Simulation summary

crystal	method	remark	log10 of the forward rate coefficient in s⁻¹ at 200 °C	log10 of the forward rate coefficient in s⁻¹ at 300 °C	log10 of the forward rate coefficient in s⁻¹ at 400 °C	log10 of the reverse reaction rate per site in s⁻¹ at unit coverages and 300 °C
reaction Hf(N(CH3)2)2(NH3)(Cp)* → Hf(N(CH3)2)2(Cp)* + NH3* on Hf/N-terminated HfN(100)	harmonic transition-state theory on optB88-vdW//rev-vdW-DF2	the same calculation in rev-vdW-DF2 missed its lab check on barriers	11.8	12.2	12.6	2.9